Simulation summary

With B3LYP-D4/C-PCM with 12 explicit outer waters, we obtain for [Sn(NH3)5]²⁺(aq) (roughly square pyramidal, singlet) an average Sn–NH3 bond length of 2.489 Å, a no. of H-bonds donated to outer H₂O of 7 and a number of H-bonds accepted by the solute from the outer waters of 0.00.
Calculations on [Sn(NH3)3(H2O)2]²⁺(aq) (roughly square pyramidal, singlet) with B3LYP-D4/C-PCM with 12 explicit outer waters yield an average Sn–NH3 bond length of 2.350 Å, an average Sn–O distance to the coordinated water molecules of 2.842 Å, a no. of H-bonds donated to outer H₂O of 7 and a number of H-bonds accepted by the solute from the outer waters of 2.